| formula | symmetry | theory | remark | result |
|---|---|---|---|---|
| CsCl-type CoSi | Pm-3m | DFT-PBEsol | - | electronic density of states near the Fermi level (within about 0.2 eV) 0.871 states/eV per atom; Fermi velocity averaged over the Fermi surface 2.547 10⁵ m/s; electron spin polarization in an energy window around E_F -55.27 %; highest spin moment of any atom 0.528 Bohr magnetons |
| trigonal Ti2SSe3 | P3m1 | rev-vdW-DF2 | doubtful | electronic density of states near the Fermi level (within about 0.2 eV) 0.254 states/eV per atom |